First-principles data

- amorphous SiO₂ with 4.1 OH/nm², loss peak (mostly the O-H stretch of hydrogen-bonded OH bonded to Si; the lower in wavenumber of 2 such) in the infrared difference spectrum (after less before, reacting groups only, field normal to the surface, 20 cm-1 line width) of the step O-H* + SiMe3Cl → O-SiMe3* + HCl, 1.5 nm² per periodic cell: r2SCAN+rVV10 (remark: such values missed their lab check in r2SCAN+rVV10; one small patch, and a learned potential made the glass; the product may have lower forms) harmonic vibrational frequency 3512 1/cm